* Dy4O7BCl [P2_1/c]: r²SCAN me*[010] 2.1 m0, electron mass parallel to the c-axis 10 m0, electron effective mass perpendicular to the bc plane 22 m0